PdAu8 in I4/mmm, no. 139, (110) slab, thickness t = 18.2 Å | SOGGA (remark: doubtful: it includes the strain energy of another functional's geometry) | surface energy: 1.4 J/m²
Ta2TiSiC4 in P3m1, (11-20) surface, 8.2 Å film | r²SCAN+SOC (remark: doubtful: it includes the strain energy of another functional's geometry) | surface energy: 2.1 J/m²
CaCu2Al in R3m, no. 160, (11-20) slab, thickness t = 6.3 Å | HSE12s | theoretical band gap: 0.0 eV
Sr6Pt2Pd in P-31m, no. 162, (10-11) slab, thickness t = 14.1 Å | DFT-PBEsol | work function: 2.6 eV